Formula  Case  Method  Result
co-substituted layered hexagonal AlN (no buckling allowed) with Ca at a cation fraction of 2.08% and O at an anion fraction of 2.08%  fully relaxed, single Al47CaN47O SQS  r²SCAN+rVV10  volume per cation site 19.62 Å³; c/a ratio 1.261
Y-doped polar orthorhombic HfO2 (Pca2₁) with Y on 6.25% of cation sites and charge-compensating vacancies on 1.56% of O sites  -3% biaxially strained (001) film, disorder represented by a single Hf30Y2O63 SQS, concerted polarization flip via Pbcm as the oxygens pass between cations from one side of their plane to the other  r²SCAN+rVV10  volume per cation site (at the transition state) 32.09 Å³; calculated band gap (at the transition state) 3.59 eV
polar orthorhombic (Pca21) ZrO2 with Ce on 12.5% of the cation sites  (001) film at -2% biaxial strain, one quasi-random Zr28Ce4O64 cell, lowest unconstrained path found for polarization reversal in 32 formula units  r²SCAN+rVV10  volume per cation site (at the transition state) 33.94 Å³; calculated band gap (at the transition state) 2.51 eV
ZnO in the flat-layer P6_3/mmc-type hexagonal structure (planarity imposed), with Li on 16.7% and Ga on 16.7% of cation sites  fully relaxed, single Zn32Li8Ga8O48 SQS  r²SCAN+rVV10  volume per cation site 21.82 Å³; c/a ratio 1.279
B3-type GaN with cation-site occupancies of 4.17% Be and 4.17% Si  fully relaxed, single Ga44Be2Si2N48 SQS  r²SCAN+rVV10  volume per cation site 22.11 Å³